We ran DFT (PBEsol) on Al2BAs3 (space group P3m1, no. 156) (using the Al2BP3 cell parameters) and found that its average nearest-neighbor distance ⟨dNN⟩ is 2.184 Å and its d_avg (As site to first-shell neighbours) is 2.235 Å.
When Zr2HfCN2 (space group I4/mmm, no. 139) (using the Ti2HfCN2 cell parameters) is calculated with DFT (PBEsol), the average nearest-neighbor distance ⟨dNN⟩ is 2.145 Å and the mean bond length between the Zr site and its 6 nearest neighbours is 2.182 Å.
When BaTiF6 (space group R-3m) (on the lattice of BaGeF6) is calculated with DFT (r2SCAN), the average nearest-neighbor distance ⟨dNN⟩ is 1.979 Å and the mean bond length between the Ti site and its 6 nearest neighbours is 1.871 Å.
When RuCu2Al (space group P-3m1, no. 164) (using the AgCu2Al cell parameters) is calculated with DFT (PBEsol), the average nearest-neighbor distance ⟨dNN⟩ is 2.613 Å and the mean bond length between the Ru site and its 12 nearest neighbours is 2.700 Å.
When HfO2 (space group I4_1/amd, no. 141) (using the TiO2 cell parameters) is calculated with DFT (PBEsol), the average nearest-neighbor distance ⟨dNN⟩ is 1.923 Å and the mean bond length between the Hf site and its 6 nearest neighbours is 1.955 Å.
We ran DFT (r2SCAN) on LaAuGe (space group P6_3mc, no. 186) (uniaxially strained by +1.6% along [0001], zero transverse strain) and found that its average nearest-neighbor distance ⟨dNN⟩ is 2.813 Å, its min. Ge–1NN distance is 2.604 Å and its maximum first-shell Ge–neighbour separation r_max is 2.604 Å.
We ran DFT (r2SCAN) on AuCuIn (space group F-43m, no. 216) (using the AuAgIn cell parameters) and found that its average nearest-neighbor distance ⟨dNN⟩ is 2.785 Å and its mean bond length between the Cu site and its 4 nearest neighbours is 2.785 Å.
When Pd3Cu3Sn2 (space group P-6m2, no. 187) (using the Ni3Cu3Sn2 cell parameters) is calculated with DFT (PBEsol), the average nearest-neighbor distance ⟨dNN⟩ is 2.603 Å and the mean bond length between the Pd site and its 12 nearest neighbours is 2.638 Å.
When Tl2SiF6 (space group Fm-3m, no. 225) (using the K2SiF6 cell parameters) is calculated with DFT (PBEsol), the average nearest-neighbor distance ⟨dNN⟩ is 1.966 Å and the mean bond length between the Tl site and its 12 nearest neighbours is 2.871 Å.
We ran DFT (PBEsol) on GaB2N2P (space group I-4m2, no. 119) (using the AlB2N2P cell parameters) and found that its average nearest-neighbor distance ⟨dNN⟩ is 1.758 Å and its mean bond length between the Ga site and its 4 nearest neighbours is 1.902 Å.
When RuSe2 (space group Pnnm, no. 58) (using the FeSe2 cell parameters) is calculated with DFT (PBEsol), the average nearest-neighbor distance ⟨dNN⟩ is 2.341 Å and the mean bond length between the Ru site and its 6 nearest neighbours is 2.357 Å.
When ZrLi (space group Pm-3m, no. 221) (using the ZrRu cell parameters) is calculated with DFT (PBEsol), the average nearest-neighbor distance ⟨dNN⟩ is 2.799 Å and the mean bond length between the Li site and its 8 nearest neighbours is 2.799 Å.
When AlTiCN (space group R3m, no. 160) (using the AlZrCN cell parameters) is calculated with DFT (r2SCAN), the average nearest-neighbor distance ⟨dNN⟩ is 2.145 Å and the mean bond length between the Ti site and its 6 nearest neighbours is 2.236 Å.
We ran DFT (PBEsol) on BaGaSiH (space group Cm) (remark: doubtful) and found that its average nearest-neighbor distance ⟨dNN⟩ is 2.123 Å and its average Ga nearest-neighbor distance is 1.740 Å.
We ran DFT (PBEsol) on WNbMo2 (space group Fm-3m, no. 225) (using the TaNbMo2 cell parameters) and found that its average nearest-neighbor distance ⟨dNN⟩ is 2.767 Å and its mean bond length between the W site and its 8 nearest neighbours is 2.767 Å.
We ran DFT (PBEsol) on ordered Sn0.5Ge0.5S0.5Se0.5 (space group R3m, no. 160) ((0001) biaxial strain, ε∥ = +3%, ε⊥ = 0) and found that its average nearest-neighbor distance ⟨dNN⟩ is 2.753 Å, its min. Sn–1NN distance is 2.772 Å and its maximum first-shell Sn–neighbour separation r_max is 3.153 Å.